Calculated properties

- La₄Bi₂S₉(100) surface [No. 62], top layer a half layer of S, then S, La, BiS, Bi, S, S, S, S, La, La, La, S, S, S, S, La, La, La, S, S, S, S, Bi, BiS, La, S, 2 S and S, from the bulk band edges: r²SCAN+rVV10 ionization energy 5.81 eV
- Cu₂ZnSiTe₂Se₂(100) surface [No. 5], top layer a half layer of Cu, then Te, from the bulk band edges: HSE06 ionization energy 4.96 eV